Computed values

Compound & Space group & Case & Functional & Remark & Migration energy ΔE$_m$ [eV] & Activation volume for migration (positive when the barrier increases with pressure) [Å3] & Rate of change of the diffusion barrier with equibiaxial tensile strain in the (001) plane [meV/%] & Lowest (signed) strain coefficient of the migration energy among orientations, under uniaxial tension along [100] [meV/%] & Maximum strain derivative of the migration barrier over orientations, uniaxial stress along [100] (tensile strain positive) [meV/%] \\
\hline
4H-carborundum & P6$_3$mc & migration of the Be interstitial, path: the lowest for long-range travel within one plane, charge +2 & PBEsol & not checked against measurements & 1.89 & 2.5 & -15 & -16 & -1 \\